Computed values

| Crystal | Space group | Case | Method | Remark | Specific surface energy [J/m²] |
|---|---|---|---|---|---|
| epsilon-Ti2N | P42/mnm | (1 1 0) face, 6.9 Å thick | DFT-HSE06 | doubtful: it includes the strain energy of another functional's geometry | 2.61 |
| K2S3 | Cmc21 | (1 0 0) face, 7.2 Å thick | DFT (LDA) | doubtful: it includes the strain energy of another functional's geometry | 0.35 |
| MgZnTe2 | Pna21 | (010) surface, 8.9 Å film | DFT-r2SCAN | - | 0.30 |
| YWN3 | C2/m | (0 1 0) face, 7.1 Å thick | vdW-DF-cx | doubtful: it includes the strain energy of another functional's geometry | 1.61 |
| Ti4SiC2S | P-6m2 | (11-20) surface, 4.6 Å film | DFT (LDA) | doubtful: it includes the strain energy of another functional's geometry | 2.71 |
| K2AgAuS2 | C2/m | (0 1 0) face, 6.3 Å thick | DFT-PBEsol | - | 0.18 |
| Zr2N2O | I4/mmm | (1 0 0) face, 10.0 Å thick | DFT-PBEsol | - | 1.12 |
| Pd3Ag4 | Immm | (1 0 0) face, 5.6 Å thick | r2SCAN+D3(BJ)-ATM | - | 1.63 |
| Sr6Rh2Ag | P-31m | (11-20) surface, 11.0 Å film | DFT-HSE06 | doubtful: it includes the strain energy of another functional's geometry | 0.56 |
| Pb3SeTe2 | C2/c | (0 1 0) face, 6.7 Å thick | HISS | doubtful: it includes the strain energy of another functional's geometry | 0.53 |
| ScPd4Ga2Al | R-3m | (10-10) face, 3.8 Å thick | PET-OMat-S (machine-learned potential) | - | 1.23 |
| Sr2OTe | Cmcm | (110) surface, 16.2 Å film | r2SCAN+D3(BJ)-ATM | - | 0.80 |